Computed values

With DFT-r2SCAN, we obtain for rhombohedral InAuZn2O4 (space group R3m) a first-stage gravimetric zinc release capacity of 12.9 %.